Computed values

Within transition-state theory on optB88-vdW//r2SCAN+rVV10 (no better than guessing on published processes), the initial uptake of tricarbonyl(1,3-cyclohexadiene)ruthenium after the inhibitor 3-hexyne (100 Pa; a full layer wherever it stays) on bare Ru(0001) surface relative to amorphous SiO<sub>2</sub> with 4.1 OH nm⁻² (precursor at 10 Pa) (remark: r2SCAN+rVV10 missed its lab check on sticking probabilities; first steps on ideal surfaces, not a film's selectivity; one patch of a glass that a learned potential made; the limits are for a further step that takes 1 s or no time; the slab has a lower form; this approach missed its lab check on selectivity; uptake on Ru(0001) is rough; uptake on SiO2 may be too low) is found to have a lower estimate of log10 of the relative uptake rate, Ru(0001) vs. SiO<sub>2</sub>, at T = 150 °C of -19.5, a lower estimate of log10 of the relative uptake rate, Ru(0001) vs. SiO<sub>2</sub>, at T = 250 °C of -16.3, a lower estimate of log10 of the relative uptake rate, Ru(0001) vs. SiO<sub>2</sub>, at T = 350 °C of -15.1, an orders of magnitude by which uptake on Ru(0001) is faster than on SiO<sub>2</sub> at 150 °C, upper limit of -11.0, an orders of magnitude by which uptake on Ru(0001) is faster than on SiO<sub>2</sub> at 250 °C, upper limit of -7.8 and an orders of magnitude by which uptake on Ru(0001) is faster than on SiO<sub>2</sub> at 350 °C, upper limit of -7.1.